| compound | symmetry | functional | result |
|---|---|---|---|
| YCr(BO₃)₂ | R3̄ | r²SCAN+U+rVV10 | shear modulus 79 GPa; Young's modulus 206 GPa |
| Tl₃GdI₆ | C2 | DFT (r2SCAN) | density 5.28 g/cm³; energy above competing phases 4 meV/atom; cohesive energy 2.88 eV/atom |
| CNSOF₅ | Pnma | r²SCAN+rVV10 | shear modulus 5 GPa; Young's modulus 13 GPa |
| Eu₅Zr₃S₁₂ | P6̄2m | DFT (r2SCAN) | share of the equilibrium shape on {0001} 0.0 % |